splitting of the cyclic adsorbate CH$_2$CHCHCHCHCH into adsorbed C$_6$H$_6$ and one hydrogen adatom on the (10$\bar{1}$1) face of ruthenium
functional: optB88-vdW//rev-vdW-DF2
remark: not checked against measurements
Δ$_r$E for separately adsorbed species: -0.66 eV

*HCOOH → *COOH + *H on Mo(110) predosed with fluorine to 10.7 atoms nm⁻², A = 1.12 nm²
functional: rev-vdW-DF2
remark: not checked against measurements; the layer rearranges into a higher form than its reference, and a lower one may exist; the layer has a lower arrangement that the search missed
Δ$_r$E for separately adsorbed species: -0.59 eV